Calculated properties

According to r²SCAN+SOC, a substitutional Bi impurity in tetragonal Al (I4/mmm) (site fraction 1/36) has a substitution energy of 2.17 eV.
At the PET-OMat-S (machine-learned potential) level, Au replacing Mg in tetragonal MgLaSn2 (I-42m) (site fraction 1/8) shows a substitution energy of -0.04 eV.
According to PBEsol, Cd replacing Au in rhombohedral Cs5AuAs2 (R-3m) (site fraction 1/4) (remark: doubtful) has a substitution energy of 1.04 eV.
At the HSE06 level, Al substituting for Si in K2SiP2 (Ibam) (1 in 6) (remark: doubtful: it includes the strain energy of another functional's geometry) shows a substitution energy of 0.40 eV.
At the LDA level, Ru substituting for In in InBi (P4/nmm) (1 in 16) (remark: doubtful: it includes the strain energy of another functional's geometry) shows a substitution energy of 1.56 eV.
At the TM level, Al replacing In (site 2 of 3) in trigonal In3B3P5As (P3m1) (site fraction 1/9) (remark: doubtful: it includes the strain energy of another functional's geometry) shows a substitution energy of -1.36 eV.
According to LDA, Ti replacing vanadium in monoclinic NiV2Se6 (C2/m) (site fraction 1/6) (remark: doubtful: it includes the strain energy of another functional's geometry) has a substitution energy of -0.93 eV.
According to PET-OMat-S (machine-learned potential), Al replacing Ge in cubic CaYAuGe (F-43m) (site fraction 1/8) has a substitution energy of 0.69 eV.
According to r²SCAN+rVV10, Ir substituting for Pt (site 1 of 4) in V2Pt9Ag (P4/mmm) (1 in 18) has a substitution energy of 0.84 eV.
According to r²SCAN+D3(BJ), Sb replacing Te (site 1 of 2) in trigonal Zr3SSe3Te2 (P3m1) (site fraction 1/8) has a substitution energy of 1.53 eV.
According to optB88-vdW, Sr replacing La in tetragonal LaIrPdAs2 (P4/nmm) (site fraction 1/8) (remark: doubtful: it includes the strain energy of another functional's geometry) has a substitution energy of 0.97 eV.
According to LDA, Pb substituting for Sn in fluorite-type PtSn2 (Fm-3m) (1 in 16) has a substitution energy of 0.49 eV.
According to PET-OMAD-S (machine-learned potential), S substituting for P in Cu3P (P63cm) (1 in 6) has a substitution energy of 0.45 eV.
At the r2SCAN level, Sn substituting for Ga (site 2 of 7) in InGa7P5As3 (Pm) (1 in 28) (remark: doubtful) shows a substitution energy of 1.78 eV.
According to PET-OMat-S (machine-learned potential), Zn substituting for In in Hf6FeIn2 (P-62m) (1 in 6) has a substitution energy of 0.23 eV.
According to HSE06, Cd replacing Cu in chalcopyrite CuGaSe2 (site fraction 1/10) (remark: doubtful: it includes the strain energy of another functional's geometry) has a substitution energy of 1.18 eV.